Nb2O2IBr3 [#1] by rVV10 → lowest optical phonon frequency at Γ (imaginary shown as negative) 60.73 1/cm
Au2Ge2BiSb [#6], +1% uniaxial strain along [001], other dimensions held by TM → density of states N(E) averaged over approximately E_F ± 0.2 eV 0.461 states/eV per atom
GaGe2Sb [I-42d] by PBEsol → Debye temperature derived from elastic moduli 280.8 K
Ba2Mg2Al [#12] by LDA → density of states N(E) averaged over approximately E_F ± 0.4 eV 0.830 states/eV per atom
Ga2BP3 [#156], -2.25% biaxial strain in the (0001) plane by r2SCAN → lowest optical phonon frequency at Γ (imaginary shown as negative) 85.87 1/cm, isotropic average of the lattice thermal conductivity tensor at room temperature 43.10 W m-1 K-1, κ_L (⊥ c, 300 K) 43.88 W m-1 K-1, c-axis phonon thermal conductivity κ_ph at room temperature 41.55 W m-1 K-1, lattice thermal conductivity (κ_xx + κ_yy + κ_zz)/3 at room temperature with one isotope per element 46.01 W m-1 K-1
MgAlSiN3 [P21] by HSEsol → volume 10.4 Å³ per atom
FrRbAg2Te2 [P-3m1] by PBEsol → hole effective mass (harmonic mean over directions) 0.104 m0, Voigt–Reuss–Hill shear modulus 15.12 GPa, Hill-averaged Young's modulus 38.23 GPa, elastic constant C11 67.49 GPa, elastic constant C12 30.96 GPa
Ag3TeO4F [P-43m] by SevenNet-0 (machine-learned potential) → lowest optical phonon frequency at Γ (imaginary shown as negative) 31.67 1/cm
Th2NAsO [#156], +1.5% biaxial strain in the (0001) plane by r2SCAN → out-of-plane strain normal to (0001) -1.138 %
boron nitride (BN) [#216], +0.8% biaxial strain in the (110) plane by DD-r²SCANH → calculated E_gap 6.50 eV [expt.: unstrained BN (cubic, F-43m): band gap 6.2 eV (indirect)]
Sr2Bi2O2S3 [#12] by TASK → effective mass of electrons 0.48 m0
Ta5Ge [P2/m] by PBEsol → volume 17.1 Å³ per atom